Calculated properties

When CuPbF$_{6}$ (#143) is calculated with DFT (PBEsol) (remark: doubtful), the relative energy E$_{rel}$ (reference: R$\bar{3}$ ordering) is 18.29 meV atom⁻¹.
When RaSr$_{2}$Pb$_{6}$As$_{6}$ (#162) is calculated with MS0, the formation energy is -0.42 eV/atom.
We ran hybrid DFT (HSE06) on BeCdSnO$_{4}$ (#82) and found that its cell volume per atom is 13.5 Å³ per atom.
When TiTaCo$_{3}$Ir (#160) is calculated with DFT (r2SCAN), the cell volume per atom is 13.5 Å³ per atom.
When Nb$_{5}$Mn$_{4}$Ru (#123) is calculated with mBEEF, the mean density of states in a window of roughly ±0.2 eV centred on E$_{F}$ is 0.422 states/eV per atom.
We ran DFT (r2SCAN) on CrAl$_{4}$ (#87) (alternating spin-up and spin-down (001) planes) and found that its cell volume per atom is 15.0 Å³ per atom.
When CuCoSe$_{2}$ (#115) (in the MnCoSe$_{2}$ lattice) is calculated with hybrid DFT (HSE06), the calculated E$_{g}$ is 0.00 eV.
We ran DFT (PBEsol) on Nb6NiAu (Pm-3) and found that its Voigt-Reuss-Hill Poisson ratio ν$_{VRH}$ is 0.321, its longitudinal sound velocity v$_{l}$ (polycrystalline) is 5.505 km s⁻¹, its polycrystalline transverse sound velocity is 2.829 km s⁻¹ and its elastic-constant Debye temperature T$_{D}$ is 369.4 K.
We ran PET-OMAD-S (machine-learned potential) on Ta$_{5}$Se$_{4}$ (#87) and found that its lowest Γ-point phonon frequency excluding acoustic modes (imaginary reported as negative) is 78.99 cm⁻¹.
When ordered Mg$_{1.5}$Zn$_{0.5}$Hf$_{2}$Co$_{3}$ (#6) is calculated with PET-OMat-S (machine-learned potential), the formation energy is -0.11 eV/atom.
We ran HSEsol on GaB$_{5}$P$_{6}$ (#156) and found that its mean density of states in a window of roughly ±0.4 eV centred on E$_{F}$ is 0.045 states/eV per atom.
We ran SCAN+rVV10 on cinnabar-type cadmium telluride (sheared by +3.6% between the [11$\bar{2}$0] and [0001] axes) and found that its median energy of optical transitions is 3.548 eV, its energy relative to the unstrained structure is 2.437 meV atom⁻¹ and its shear stress is 0.667 GPa.
We ran DFT (r2SCAN) on soda ash (Na$_{2}$CO$_{3}$) (#11) and found that its m$_{e}$* is 0.62 m_e.
When AgNi$_{8}$In$_{3}$ (#160) (under 2.5 GPa) is calculated with DFT (r2SCAN), the cell volume per atom is 13.1 Å³ per atom.
When CaAu$_{2}$Al (#194) (in the CaCu$_{2}$Al lattice) is calculated with DFT (PBEsol), the mean density of states in a window of roughly ±0.2 eV centred on E$_{F}$ is 0.380 states/eV per atom.
We ran hybrid DFT (HSE06) on NiIn$_{5}$ (#51) and found that its calculated E$_{g}$ is 0.00 eV.